Calculations on rhombohedral Tl$_{3}$BiTe$_{3}$ [R3c] with r2SCAN+rVV10 yield a net moment of 0.0 μB per atom.
Calculations on rhombohedral Mn$_{3}$O$_{8}$ [R-3m] with r2SCAN+U yield a net moment of 0.5 μB per atom.
Calculations on triclinic BaYFe$_{4}$O$_{7}$ [P1] with r2SCAN+U yield a net moment of 0.1 μB per atom.
With DFT (PBE), we obtain for rhombohedral V$_{2}$MoN$_{3}$ [R-3m] a net moment of 0.0 μB per atom.
Calculations on rhombohedral iron(IV) fluoride [R-3] with DFT (PBE) yield a net moment of 0.0 μB per atom.
Calculations on monoclinic NaAg$_{2}$F$_{6}$ [C2/c] with r2SCAN meta-GGA yield a net moment of 0.0 μB per atom.
With r2SCAN meta-GGA, we obtain for tetragonal Rb$_{2}$CuF$_{4}$ [I4/mmm] a net moment of 0.0 μB per atom.
With DFT (PBE), we obtain for DyPt2B [P6222] (remark: 4f moments left out) a net moment of 0.0 μB per atom.
Calculations on hexagonal AcGe$_{2}$ [P6/mmm] with DFT (PBE) yield a net moment of 0.0 μB per atom.
With r2SCAN+rVV10, we obtain for rhombohedral Rb$_{2}$Ba$_{2}$V$_{3}$F$_{12}$ [R-3] (remark: the magnetic order is undecided) a net moment of 0.2 μB per atom.
Calculations on tetragonal CuGaBr$_{4}$ [I-4] with r2SCAN meta-GGA yield a net moment of 0.0 μB per atom.
Calculations on tetragonal Be$_{4}$MnN$_{4}$F [I-4] with r2SCAN+rVV10 yield a net moment of 0.2 μB per atom.
Calculations on tetragonal TiTaSe [P4/nmm] with optB86b-vdW yield a net moment of 0.0 μB per atom.
Calculations on trigonal La$_{2}$AuO$_{2}$F$_{3}$ [P-3m1] with HSE06 hybrid DFT yield a net moment of 0.0 μB per atom.
Calculations on monoclinic RbCa$_{2}$InBr$_{6}$ [P2$_{1}$/m] with r2SCAN+rVV10 yield a net moment of 0.0 μB per atom.
With r2SCAN+U, we obtain for VOCl2 [Imm2] a net moment of 0.0 μB per atom.
Calculations on rhombohedral calcium hexafluoroplumbate(IV) [R-3] with DFT (PBE) yield a net moment of 0.0 μB per atom.
With r2SCAN+rVV10, we obtain for monoclinic H$_{4}$POCl [Cm] a net moment of 0.0 μB per atom.
Calculations on tetragonal Hf$_{2}$Rh [I4/mcm] with r2SCAN meta-GGA yield a net moment of 0.0 μB per atom.
Calculations on orthorhombic stannous sulfide [Pmn2$_{1}$] with r2SCAN+rVV10 yield a net moment of 0.0 μB per atom.
Calculations on NaAlCrF6 [P-421m] with r2SCAN+U (remark: the magnetic order is undecided) yield a net moment of 0.4 μB per atom.
Calculations on FePdF6 [C2/c] with r2SCAN+U yield a net moment of 0.0 μB per atom.
Calculations on α-sodium aluminum dioxide with r2SCAN0 yield a net moment of 0.0 μB per atom.
Calculations on orthorhombic LaVSe$_{3}$ [Cmcm] with DFT (PBE) yield a net moment of 0.0 μB per atom.
With HSE06 hybrid DFT, we obtain for rhombohedral calcium hafnium oxide [R-3] a net moment of 0.0 μB per atom.
With r2SCAN+rVV10, we obtain for tetragonal Sr$_{4}$Fe$_{2}$Te$_{4}$I$_{5}$ [I4/m] a net moment of 0.0 μB per atom.
With r2SCAN meta-GGA, we obtain for cubic Li$_{4}$Co$_{3}$H$_{12}$ [Im-3m] a net moment of 0.1 μB per atom.
Calculations on orthorhombic MnZnSi$_{2}$As$_{4}$ [Pmc2$_{1}$] with r2SCAN meta-GGA yield a net moment of 0.0 μB per atom.
Calculations on Lu2AuS2F3 [R-3m] with HSE06 hybrid DFT yield a net moment of 0.0 μB per atom.
With r2SCAN meta-GGA, we obtain for monoclinic BeVO$_{2}$(AsO$_{4}$) [Cc] a net moment of 0.0 μB per atom.
Calculations on Sr2GaTaO6 [I4/m] with DFT (PBE) yield a net moment of 0.0 μB per atom.
With r2SCAN meta-GGA, we obtain for orthorhombic GdAl$_{4}$ [Imma] a net moment of 0.0 μB per atom.